DFT results

[PET-OMAD-S (machine-learned potential)] monoclinic BeCuInSe3 (beryllium copper indium selenide) in Cm: volume = 21.4 A^3/atom
[DFT (r2SCAN)] orthorhombic intermetallic SrCaPt2Cd in Imm2: ρ = 8.864 g/cm^3, avg. NN distance r_NN = 2.872 angstrom, cell length a = 4.479 angstrom, unit-cell edge length b = 5.937 angstrom, unit cell dimension c = 8.881 angstrom, average distance from the Cd site to its 4 nearest neighbors = 2.770 angstrom
[vdW-DF-cx] tetragonal InB4P4Sb in I-4: computed lowest direct band-gap energy E_dir = 1.517 eV
[PET-OMat-S (machine-learned potential)] tetragonal Zr2RuSi2 (zirconium ruthenium silicide) in P4/mbm: heat of formation = -0.92 eV/atom
[optB88-vdW] Y2Mn2FeCoGe4 in C222 (remark: doubtful: it includes the strain energy of another functional's geometry): heat of formation = -0.49 eV/atom
[HSE06+BSE] trigonal GaGeO3 in P-31m, -3.6% axial strain in the [11-20] direction: 589 nm refractive index with excitonic contributions included = 1.960
[r2SCAN0] cubic ZnSnF6 (zinc tin fluoride) in Fm-3m: computed lowest direct band-gap energy E_dir = 7.346 eV
[r2SCAN+D3(BJ)] trigonal Hf2TiSe4Te2 in P3m1, [11-20]–[0001] shear strain: +2.25%: avg. NN distance r_NN = 2.672 angstrom, minimum first-shell coordination distance d_min of Hf = 2.641 angstrom, maximum first-shell Hf–neighbour separation r_max = 2.869 angstrom
[BLYP+D3(BJ)] tetragonal Cs2MgI2Cl2 in I4/mmm: CBM effective mass = 0.43 m_e
[B3PW91] half-Heusler HfPtGe, under biaxial strain of +2.4% in the (111) plane: computed lowest direct band-gap energy E_dir = 1.810 eV
[hybrid DFT (HSE06)] tetragonal YZr2N3 (yttrium zirconium nitride) in I4/mmm: computed energy gap = 0.00 eV
[AM05+U] tetragonal Zn4SSe2Te in I-42m, -3% axial strain in the [001] direction: computed lowest direct band-gap energy E_dir = 1.815 eV
[PBEsol+D3] monoclinic intermetallic MgAgInAl in Cm, in the MgAgInGa lattice: D(E) averaged from about 0.2 eV below to about 0.2 eV above E_F = 0.270 states/eV per atom, average Fermi velocity = 10.06 10⁵ m/s
[HSEsol] Zr2N in I41/amd, +4.5% biaxial strain in the (001) plane: volume = 16.8 A^3/atom
[DFT-PBEsol] tetragonal Li2InAlSe4 (lithium indium aluminum selenide) in I-4: lowest Γ-point phonon frequency excluding acoustic modes (imaginary reported as negative) = 63.88 cm⁻¹, one-third of the trace of the high-frequency dielectric tensor = 5.607, isotropic average of the lattice thermal conductivity tensor at 300 K = 5.527 W/m-K, lattice thermal conductivity κ_⊥ (normal to c) at 300 K = 4.901 W/m-K, c-axis component of the lattice thermal conductivity tensor at 300 K = 6.780 W/m-K, mean κ_lat of the monoisotopic crystal at T = 300 K = 5.652 W/m-K
[hybrid DFT (HSE06)] Ni6BiSb in Cmmm (remark: doubtful: it relaxed to a cell whose proportions differ from the given one's by over 8%): heat of formation = -0.02 eV/atom
[PET-OMAD-S (machine-learned potential)] trigonal W3TiV2C6 (tungsten titanium vanadium carbide) in P3m1: bulk modulus K = 312 GPa
[DFT (r2SCAN)] cubic SrAlF6 (strontium aluminum fluoride) in Fm-3m: lowest Γ-point phonon frequency excluding acoustic modes (imaginary reported as negative) = 24.39 cm⁻¹
[MACE-MPA-0 (machine-learned potential)] hexagonal intermetallic HfPdZn4 in P6/mmm: bulk modulus K = 111 GPa
[rev-vdW-DF2] orthorhombic SiTe in Cmc21, ε_biax = -3% in the (010) plane, all other strains zero: strain energy E_s = 17.40 meV atom⁻¹, direction-averaged in-plane stress σ_ip (positive for tension) = -3.497 GPa
[N12] MgBi2O6 in P42/mnm, +2% uniaxial strain along [001] (remark: without LO-TO splitting): ω_max(Γ) = 629 cm⁻¹
[DFT (r2SCAN)] HfNiCuSi2 in I-4m2: heat of formation = -0.61 eV/atom
[hybrid DFT (HSE06)] M-type LuTaO4 in C2/c, -0.5% uniaxial strain along [001]: computed lowest direct band-gap energy E_dir = 5.893 eV
[HISS] monoclinic CsRbK2I4 (cesium rubidium potassium iodide) in P2/m: computed energy gap = 5.22 eV